DFT results

c-Si, pair made of a substitutional nitrogen dopant and a substitutional gold dopant (N_Si–Au_Si), charge 0, spin 1, about C3v symmetry, nucleus: Si with 4 Si at 2.35 to 2.36 Å, 5.92 Å from the atom with the most spin, mean of 6 alike by r2SCAN on HSE06 geometries (remark: the ground state is unsure) => spin-up minus spin-down electron count in the atom's Voronoi cell 0.035 electrons